Calculated properties

Formula; System; Functional; Remark; Molecular adsorption energy, E(surface + molecule) − E(surface) − E(molecule) [eV]
bare TiN(100); "MoCl5 adsorbed on a full inhibitor layer of CF3C2H4SH (bound by CF3C2H4SH → C3H4SF3* + ½ H2; 5.6 per nm²), 1.78 nm² cell"; optB88-vdW//r2SCAN+rVV10; not checked against measurements; -0.46
θ-TaN(0001) with 1 ML NH on the next-layer N sites; aniline adsorbed, 0.89 nm² cell; RPBE//r2SCAN+rVV10; "not checked against measurements; a structure isn't fully relaxed; its electronic state is in doubt"; 0.34
NH2-covered SiO2(101) in the α-cristobalite phase with an areal density of 4.9 NH2/nm²; (cyclopentadienyl)tris(dimethylamido)hafnium adsorbed, 1.63 nm² cell; HSE06-D3(BJ)//r2SCAN+rVV10; "not checked against measurements; the slab has a lower form; the surface is metastable, as it has a lower form"; -0.95
Si(100)-(2×1) surface with one NH2 and one H per dimer and all NH2 groups aligned on one side of the row; "bis(ethylcyclopentadienyl)ruthenium adsorbed on a full inhibitor layer of butanethiol (bound by BuSH + NH2* → C4H9S* + NH3; 3.4 per nm²), 1.18 nm² cell"; HSE06-D3(BJ)//r2SCAN+rVV10; not checked against measurements; -0.70
amorphous HfO2 with 6.7 OH per nm²; "HfCl4 adsorbed on a full inhibitor layer of trichloro(propyl)silane (bound by Si(nPr)Cl3 + H* → SiC3H7Cl2* + HCl; 2.5 per nm²), less one molecule per cell,, 1.19 nm² cell"; HSE06-D3(BJ)//r2SCAN+rVV10; "not checked against measurements; one patch of a glass that a learned potential made"; -2.14
bare (0001) face of ruthenium; "bis(diethylamino)silane adsorbed on a full inhibitor layer of butanethiol (bound by BuSH → C4H9S* + ½ H2; 5.7 per nm²), 1.57 nm² cell"; optB88-vdW//r2SCAN+rVV10; not checked against measurements; -0.81
bare W(110); "HfCl4 adsorbed on a full inhibitor layer of (tert-butyl)(dimethylamino)dimethylsilane (bound by SiMe2(tBu)(NMe2) → SiC8H20N* + ½ H2; 2.0 per nm²), 1.48 nm² cell"; r2SCAN+rVV10; "not checked against measurements; it binds more strongly between the inhibitors"; -0.48
(0001)-oriented hexagonal La2O3 with a hydroxyl-terminated surface carrying 10.0 OH sites per nm²; "MoO2Cl2 adsorbed on a full inhibitor layer of butanethiol (bound by BuSH + OH* → C4H9S* + H2O; 5.8 per nm²), 1.20 nm² cell"; rev-vdW-DF2//r2SCAN+rVV10; "not checked against measurements; the slab has a lower form; the surface has many forms, and lower ones may exist"; -0.24
bare a-Al2O3; "HfCl4 adsorbed on a full inhibitor layer of aniline (bound by aniline → C6H6N* + H*; 2.7 per nm²), less one molecule per cell,, 1.11 nm² cell"; optB88-vdW//r2SCAN+rVV10; "not checked against measurements; one patch of a glass that a learned potential made"; -1.86
Si0.5Ge0.5(100) with Si–Ge dimers each carrying OH on the Si and H on the Ge, the OH alternating sides along the row; MoOCl4 adsorbed, 1.22 nm² cell; optB88-vdW//r2SCAN+rVV10; "not checked against measurements; an electron probably moves on adsorption; one random arrangement of the alloy"; -1.81
NiAl (110), bare; MoOCl4 adsorbed, 0.92 nm² cell; optB88-vdW//r2SCAN+rVV10; not checked against measurements; -2.94
amorphous MoO3 with 4.1 OH/nm² (model of the native oxide on Mo); "bis(ethylcyclopentadienyl)ruthenium adsorbed on a full inhibitor layer of 3-hexyne (bound by hexyne + H* → C6H11*; 2.7 per nm²), 1.46 nm² cell"; r2SCAN+rVV10; "not checked against measurements; one patch of a glass that a learned potential made"; -0.68
bare Co(0001); Mo(CO)6 adsorbed, 0.84 nm² cell; RPBE//r2SCAN+rVV10; "not checked against measurements; a lower, reacted state exists"; 0.14
bare (111) face of copper; tricarbonyl(trimethylenemethane)ruthenium adsorbed, 0.88 nm² cell; rev-vdW-DF2//r2SCAN+rVV10; "this method missed its lab check on desorption; a lower, reacted state exists"; -0.19
amorphous WO3 (OH coverage 4.1 nm⁻²) as native tungsten oxide, functionalized via O-H* + MoOCl4 → O-MoOCl3* + HCl; H2 adsorbed, 1.46 nm² cell; r2SCAN+rVV10; "not checked against measurements; one patch of a glass that a learned potential made; the precursor's own reaction is doubtful; the reference surface relaxed to a lower form"; -0.11
bare (110) face of molybdenum; "MoO2Cl2 adsorbed on a full inhibitor layer of butanethiol (bound by BuSH → C4H9S* + ½ H2; 5.9 per nm²), less one molecule per cell,, 1.54 nm² cell"; rev-vdW-DF2//r2SCAN+rVV10; "not checked against measurements; it binds more strongly between the inhibitors; the adsorbed precursor is ionized, so this holds only at about one per cell"; -0.75
wurtzite CoO(0001) with 5.7 bridging OH per nm² (a model of cobalt's native oxide); "H2 adsorbed on a full inhibitor layer of 3-hexyne (bound by hexyne + H* → C6H11*; 2.8 per nm²), 1.40 nm² cell"; optB88-vdW//r2SCAN+rVV10; "r2SCAN+rVV10 missed its lab check on layers' densities and losses; this method nearly closes the oxide's gap"; -0.08